Simulation summary

## TiNbAl6 (Cmmm)
DFT-r2SCAN results
volumetric mass density: 4.006 g/cc
nearest-neighbor distance averaged over all atoms: 2.698 Å
a: 5.409 Å
cell parameter along the b axis: 8.579 Å
unit-cell parameter c: 5.407 Å
mean Nb-site bond distance (CN = 12): 2.819 Å